{"compound": "Ge1 Ir1", "space_group": "Pnma", "method": "DFT-r2SCAN", "shear modulus μ [GPa]": 68.2, "E [GPa]": 182, "negative ratio of transverse to axial strain": 0.34, "ρ [g/cm^3]": 14.1, "bulk modulus B [GPa]": 178, "Ranganathan–Ostoja-Starzewski anisotropy index": 1.3}
{"compound": "GdMgNi4", "space_group": "F-43m", "method": "DFT-r2SCAN", "shear modulus μ [GPa]": 61.0, "E [GPa]": 159, "negative ratio of transverse to axial strain": 0.30, "ρ [g/cm^3]": 8.19, "bulk modulus B [GPa]": 131, "Ranganathan–Ostoja-Starzewski anisotropy index": 0.15}
{"compound": "Ag3 Hf1 S8 Sc3", "space_group": "C2/m", "method": "DFT-r2SCAN", "shear modulus μ [GPa]": 15.5, "E [GPa]": 40.7, "negative ratio of transverse to axial strain": 0.31, "ρ [g/cm^3]": 4.67, "bulk modulus B [GPa]": 9.8, "Ranganathan–Ostoja-Starzewski anisotropy index": 30}
{"compound": "Mo2 O8 Pr1 Tl1", "space_group": "P4/nnc", "method": "DFT-r2SCAN", "shear modulus μ [GPa]": 27.6, "E [GPa]": 70.1, "negative ratio of transverse to axial strain": 0.27, "ρ [g/cm^3]": 5.76, "bulk modulus B [GPa]": 49.8, "Ranganathan–Ostoja-Starzewski anisotropy index": 0.39}
{"compound": "Mo1 Ni1 Zr2", "space_group": "P4/mmm", "method": "DFT-r2SCAN", "shear modulus μ [GPa]": 43.4, "E [GPa]": 118, "negative ratio of transverse to axial strain": 0.37, "ρ [g/cm^3]": 8.01, "bulk modulus B [GPa]": 146, "Ranganathan–Ostoja-Starzewski anisotropy index": 0.58}
{"compound": "half-Heusler LiCdAs", "space_group": "F4̄3m", "method": "DFT-r2SCAN", "shear modulus μ [GPa]": 33.8, "E [GPa]": 83.6, "negative ratio of transverse to axial strain": 0.23, "ρ [g/cm^3]": 5.21, "bulk modulus B [GPa]": 52.5, "Ranganathan–Ostoja-Starzewski anisotropy index": 0.07}
{"compound": "La2 Rh1 Ru3 Si4", "space_group": "P4̄m2", "method": "DFT-r2SCAN", "shear modulus μ [GPa]": 83.1, "E [GPa]": 205, "negative ratio of transverse to axial strain": 0.23, "ρ [g/cm^3]": 7.42, "bulk modulus B [GPa]": 120, "Ranganathan–Ostoja-Starzewski anisotropy index": 0.43}
{"compound": "Ho1 In1 Mg1", "space_group": "P6̄2m", "method": "DFT-r2SCAN", "shear modulus μ [GPa]": 45.4, "E [GPa]": 109, "negative ratio of transverse to axial strain": 0.20, "ρ [g/cm^3]": 6.75, "bulk modulus B [GPa]": 59.7, "Ranganathan–Ostoja-Starzewski anisotropy index": 0.24}